We ran WC on Pb8Se3S5 in P2/m (remark: doubtful: the gap is so narrow that the bands may be inverted) and found that its m_e* is 0.13 mₑ. When Bi3Sb3Se4S2Te3 in P1 is calculated with vdW-DF-C09, the m_e* is 0.14 mₑ. When RaFAt in P4/nmm is calculated with DFT-r2SCAN, the m_e* is 0.22 mₑ. We ran r²SCAN+D3(BJ)-ATM on a nanosheet of InSbS3 in C2/m (1 layer thick) and found that its m_e* is 0.55 mₑ. When Se4TeO in C2 is calculated with EV93, the m_e* is 0.58 mₑ. We ran rVV10 on a nanosheet of TiHf3S4Se4 in Cm (2-layer slab) (remark: doubtful: the gap is so narrow that the bands may be inverted) and found that its m_e* is 0.47 mₑ. We ran DFT-PBEsol on In3AlGe4O14 in R-3m and found that its m_e* is 0.21 mₑ. We ran DFT-r2SCAN on Ti2GaAl3O10 in Cm and found that its m_e* is 2.63 mₑ. We ran DFT (LDA) on Ca4GeTe3S2 in P1 (remark: doubtful) and found that its m_e* is 0.40 mₑ. When TiK2Br4I2 in C2/m is calculated with DFT-HSE06 (remark: doubtful), the m_e* is 2.16 mₑ. We ran DFT-HSE06 on AlCuSeTe in Cc and found that its m_e* is 0.15 mₑ. When AgCdHgAlTe4 in I-4 is calculated with mTASK, the m_e* is 0.14 mₑ.